1. calcium peroxide (CaO2) (space group #33): r2SCAN+SOC valence spin splitting 2 meV, conduction spin splitting 2 meV
2. Zn8In (space group #139): DFT (r2SCAN) (remark: elastically unstable) elastic constant (C11) 76.8 GPa, elastic constant (C12) 104 GPa, elastic constant (C13) 51.1 GPa, elastic constant (C33) 130 GPa, elastic constant (C44) -7.7 GPa, elastic constant (C66) 41.3 GPa